{"compound": "Cu2O(100) with 5.6×10¹⁴ cm⁻² bridging OH (copper native oxide model)", "system": "acetylacetone (enol) adsorbed, slab cell with a surface area of 1.43 nm²", "method": "r2SCAN+rVV10", "remark": "not checked against measurements", "molecular adsorption energy (negative if bound) [eV]": -0.90}
{"compound": "α-phase Al2O3(0001) surface after hydroxylation, with an areal density of bridging OH of 15.3 nm⁻²", "system": "reaction O-H* + Zr(NEtMe)4 → O-Zr(NEtMe)3* + HNEtMe (first ligand exchange), lateral cell area of 1.37 nm²", "method": "r2SCAN+rVV10", "remark": "other bonds change too", "length of the new Zr-O bond in the product [Å]": 2.03}
{"compound": "an extra Rh atom in fluorosilicate glass (SiOF) with 7% F", "system": "charge -1, Fermi level at mid-gap, mean over cells' lowest sites", "method": "DD-PBE0 on r2SCAN geometries", "remark": "not checked against measurements; the glass is a bond-switching model", "solution energy (against a free Rh atom) [eV]": 2.60}
{"compound": "fluorinated rutile SnO2(110), with 4.7 terminal F and 4.7 bridging F per nm², after adsorbing 6.2 HF per nm²", "system": "reaction HF(g) → HF(surface, split or whole), 1.29 nm² cell", "method": "RPBE//r2SCAN+rVV10", "remark": "not checked against measurements; a rebuilt layer, which a real surface needn't reach; sensitive to the slab's thickness", "mean reaction energy (from zero up to this coverage) [eV]": -0.27, "mean reaction energy (from 4.7 per nm² up to this coverage) [eV]": -0.28}
{"compound": "isolated neutral Ca–Fe atom pair", "system": "lowest state identified, negative values mean the iron end is negative", "method": "scalar-relativistic r2SCAN", "dipole moment (0.5 Å apart) [D]": -0.28, "dipole moment (0.6 Å apart) [D]": -4.21, "dipole moment (0.7 Å apart) [D]": -3.51, "dipole moment (0.8 Å apart) [D]": -0.40, "dipole moment (0.9 Å apart) [D]": 1.43, "dipole moment (1 Å apart) [D]": 1.51}
{"compound": "Si–C bond cleavage by aqueous HF2⁻ in the low-k organosilicate cluster model Si(OSiH3)(OH)2-CH3", "system": "explicit solvation by 3 further H2O, 1 mol dm⁻³ etchant, by an associative mechanism", "method": "PBE0-D3(BJ)/SMD//B3LYP-D4", "remark": "this method missed its lab check; the change with temperature is unreliable", "log10 of the Eyring rate per bond in s⁻¹ (80 °C, 1 mol/L of etchant)": -12.0}
{"compound": "gas-phase dissociation 2-C5F8 → CF3CF2CCCF2 + F", "system": "parent molecule: octafluoro-2-pentyne", "method": "PBE0-D3(BJ)//ωB97X-D3(BJ)", "remark": "not checked against measurements", "bond dissociation energy at 0 K [eV]": 4.61}
{"compound": "aqueous cleavage of the P-O bond of PO(OH)2-OSi(OH)3 (a cluster model of phosphosilicate glass) by water (helped by H3PO4)", "system": "explicit solvation by 3 further H2O, 1 mol dm⁻³ etchant, by an associative mechanism", "method": "ωB97M-V/C-PCM//B3LYP-D4", "remark": "this method missed its lab check", "Gibbs energy barrier at 25 °C (largest rise from the reactants or any minimum reached first) [kJ/mol]": 98.7, "log10 of the Eyring rate per bond in s⁻¹ (25 °C, 1 mol/L of etchant)": -4.5}
{"compound": "wurtzite GaN with As on 8.33% of the anion sites", "system": "stress-free, Ga48N44As4 cell", "method": "PBEsol", "remark": "not checked against measurements", "electromechanical coupling kt² [%]": 1.4}
{"compound": "the gas-phase reaction Al(CH3CH(CH2)CH3)2(acac) → AlH(CH3CH(CH2)CH3)(acac) + CH3C(CH2)CH3", "system": "acac: acetylacetonate", "method": "rev-vdW-DF2//PBE0-D3(BJ)", "remark": "the same calculation in ωB97M-V missed its lab check", "reaction enthalpy at 298 K [kJ/mol]": 93.8}
{"compound": "vacant O site near the boundary between non-crystalline HfO2 and non-crystalline InGa3Zn2O8", "system": "site with 2 Ga and 1 Hf neighbors in amorphous InGa3Zn2O8, 1.4 Å away from interface 1, electron chemical potential at the a-InGa3Zn2O8 VBM, with respect to O2 molecules", "method": "HSE06", "remark": "one site in one model; includes a wider rearrangement of the stack; not converged with the cell's size; not checked against measurements", "formation energy (charge 0) [eV]": 2.54}
{"compound": "dissociation of SiH2N(CH3)2* into SiHN(CH3)2* and H* on Si-terminated hexagonal MoSi2(10-11)", "method": "rev-vdW-DF2", "remark": "the surface itself rearranges", "Si-H distance in the transition state (breaking bond) [Å]": 2.15, "magnitude of the transition state's imaginary frequency (rigid slab) [cm-1]": 385, "net Bader charge on the adsorbate in the transition state [e]": -0.54, "zero-point correction to the forward barrier [eV]": -0.06}
{"compound": "a-InGaZnO (In:Ga:Zn = 5:1:3)", "system": "O atom (bonded to 3 In; 3.32 Å from the defect) at an O vacancy holding two H (charge 0; as two H on metals; the missing O was bonded to 3 In and 1 Zn; nearest metals In at 2.0 Å, In at 2.5 Å, Zn at 2.5 Å, In at 2.7 Å and In at 2.8 Å)", "method": "r2SCAN", "remark": "such values missed their lab check; a learned potential made the glass; includes a lasting rearrangement of the glass", "quadrupole coupling C_Q of ¹⁷O [MHz]": 6.03, "field-gradient asymmetry η": 0.40}
{"compound": "clean Si(001)-2×1", "system": "reaction BH3(g) → BH2* + H* (dissociative adsorption; BH2 goes to the C atom and H to the Si atom) at the two atoms of one dimer (bare Si and bare C), 2.36 nm² cell", "method": "rev-vdW-DF2//r2SCAN+rVV10", "remark": "not checked against measurements", "reaction energy (from the separated reactants to the product) [eV]": -2.44}
{"compound": "hydrogenated amorphous silicon carbide (SiC:H) with 42% H (modelled as Si40C44H60)", "system": "one H2O molecule, at one cell's bottleneck, in a ring of 9 Si and 9 C atoms, centred 1.56 Å from the nearest atom of the undisturbed glass, closest contact H to H 1.46 Å", "method": "PBE0-D3(BJ) on r2SCAN+rVV10 geometries", "remark": "not checked against measurements; the glass is a bond-switching model; a lower path may be missing", "barrier to permeation (highest point of the easiest path through the glass, relative to the free gas) [eV]": 1.01, "barrier to diffusion (highest point of the easiest path through the glass, relative to the lowest site) [eV]": 1.45}
{"compound": "gaseous AlBr3(CO)⁻", "system": "doublet, anion of: tribromo(carbonyl)aluminium", "method": "ωB97X-D3(BJ)", "shortest Al-Br distance (center to ligand) [Å]": 2.310, "longest Al-Br distance (center to ligand) [Å]": 2.321, "Al-C distance [Å]": 2.020, "smallest Br-Al-Br angle [degrees]": 109, "largest Br-Al-Br angle [degrees]": 111, "smallest Br-Al-C angle [degrees]": 105}